{"formula": "reaction of adsorbed Hf(N(CH₃)₂) with adsorbed H to form adsorbed Hf and adsorbed HN(CH₃)₂ on the Hf/N-terminated HfN(100) surface", "xc": "rev-vdW-DF2", "remark": "this method puts whole depositions too far uphill", "reaction energy (each species adsorbed separately) [eV]": 1.36}
{"formula": "α-cristobalite SiO2(101) with 4.9 single silanols per nm²", "case": "Fe atom (in FeHO; bonded to O, and to 2 O of the surface) of the adsorbed product of the step O-Fe(C5H5)* + H2O → O-Fe(OH)* + CpH (earlier: FeCp2 binds at O-H and loses Cp as CpH), coverage 0.61 per nm²", "xc": "HSE06 ΔSCF on r2SCAN+rVV10 geometries", "remark": "its lab check passed, but had no case like this; its calibration, in a metal, may not carry over; the product may have lower forms; less sure, as electrons probably drifted into a level that the hole pulls down; about the mean of a spin-split line; functionals disagree widely; less sure for a transition metal in a compound", "core-level Fe 2p3/2 binding energy (from the vacuum level of the adsorbate-free surface, calibrated to one measured line) [eV]": 716.67}
{"formula": "gas-phase ligand exchange between SnHCl and SiH₄ to form SnH₂ and SiH₃Cl", "xc": "ωB97M-V//ωB97X-D3(BJ)", "remark": "not checked against measurements", "activation enthalpy at 298 K (from separated reactants, singlet path) [kJ/mol]": 67.2}
{"formula": "Mg-Hf co-doped wurtzite AlN with 8.33% Mg and 8.33% Hf on the cation sites", "case": "(0001) film, 0% biaxial strain, Al₄₀Mg₄Hf₄N₄₈ SQS cell, homogeneous polarization switching via the h-BN-like structure", "xc": "r2SCAN+rVV10", "volume per cation site (at the transition state) [Å³]": 19.47, "c/a ratio (at the transition state)": 1.410, "calculated band gap (at the transition state) [eV]": 2.33}
{"formula": "hydroxylated In₂O₃ (bixbyite) (111), 3.4 bridging OH/nm^2", "case": "reaction O-Ga(NMe2)2* + H2O → O-Ga(NMe2)(OH)* + HNMe2 (co-reactant's ligand exchange; following O-H* + Ga(NMe2)3 → O-Ga(NMe2)2* + HNMe2; the grafted Ga is bonded to two O of the surface), slab model with a 1.78 nm² lateral cell", "xc": "r2SCAN+rVV10", "zero-point correction to the activation barrier (from the adsorbed state) [eV]": -0.10, "zero-point correction to the transition-state energy (relative to the separated reactants) [eV]": 0.00, "zero-point correction to the adsorption energy before reaction [eV]": 0.10, "zero-point correction to the reaction energy (from the separated reactants to the separated products) [eV]": 0.06}
{"formula": "TiCl₄* + SiCl₃* → TiCl₃* + SiCl₄* on Si/Ti-terminated C54-phase TiSi₂(131), indexed in the a < b < c setting", "xc": "optB88-vdW//rev-vdW-DF2", "remark": "the same calculation in rev-vdW-DF2 missed its lab check; further bonds break past the saddle", "activation barrier from the separately adsorbed reactants [eV]": 1.40}
{"formula": "GeS₂ with an amorphous structure", "case": "one triplet O2 molecule, bottleneck of one cell, d(center–nearest atom) = 2.51 Å in the unperturbed host, guest–host d_min = 3.06 Å for O···S", "xc": "rev-vdW-DF2 on r2SCAN+rVV10 geometries", "remark": "not checked against measurements; a learned potential made the glass; the search can miss sites where the gas takes an electron or reacts", "barrier to permeation (highest point of the easiest path through the glass, relative to the free gas) [eV]": 0.36, "barrier to diffusion (highest point of the easiest path through the glass, relative to the lowest site) [eV]": 0.50}
{"formula": "Mg diffusion along the coincidence interface of Ru(0001) with Ti-terminated TiN(111)", "case": "periodic interface cell with 16:13 surface cells, 13.9° between the lattices, TiN strain 0.3% × 0.3%", "xc": "GGA-PBEsol", "remark": "the same calculation in r2SCAN missed its lab check; an idealized interface", "segregation energy from its most stable site in bulk Ru (negative if bound) [eV]": -0.31}
{"formula": "β-gallium oxide", "sg": "C2/m", "case": "beryllium-for-gallium substitution adjacent to a chlorine-for-oxygen substitution, charge +1, spin 1/2, on the Ga site with 4 O at a mean 1.84 Å and the O site with 3 Ga at a mean 1.91 Å, about C1 symmetry, nucleus: Ga with 4 O at 1.82 to 1.88 Å, 3.27 Å from the atom with the most spin", "xc": "r2SCAN on HSE06 geometries", "remark": "the isotropic part lacks core polarization; in a test radical the isotropic part was over 25% off the all-electron value", "isotropic ⁶⁹Ga hyperfine coupling a [MHz]": -40.6, "axial ⁶⁹Ga hyperfine coupling b (A∥ = a + 2b) [MHz]": 0.74}
{"formula": "Sr,W co-doped antipolar orthorhombic Pbca ZrO₂ with 6.25% Sr and 6.25% W on the cation sites", "case": "fully relaxed, single Zr₂₈Sr₂W₂O₆₄ SQS", "xc": "HSE06 on r2SCAN+rVV10 geometries", "remark": "not checked against measurements", "energy relative to the polar Pca21 phase [meV per formula unit]": -4.8}
{"formula": "TEGa on the clean Pd(111) surface", "case": "coverage 0.95 per nm², reacted: split into GaC2H5 (on Pd) and 2 × C2H5 (on Pd), 2 Ga-C bonds opened", "xc": "vdW-DF2", "remark": "the same calculation in r2SCAN+rVV10 missed its lab check; other products may be lower", "reactive adsorption energy from the gas (negative if exothermic) [eV]": -2.44}
{"formula": "diamond (carbon)", "case": "substitutional gallium atom, charge +1, spin 1, about C3v symmetry, nucleus: C with 4 C at 1.52 to 1.55 Å, 2.34 Å from the atom with the most spin, mean of 3 alike", "xc": "PBEsol on HSE06 geometries", "remark": "probably depends on the cell's size", "isotropic ¹³C hyperfine coupling a [MHz]": 3.83, "axial ¹³C hyperfine coupling b (A∥ = a + 2b) [MHz]": 1.75, "net spin on the atom (in its Voronoi cell) [electrons]": 0.026}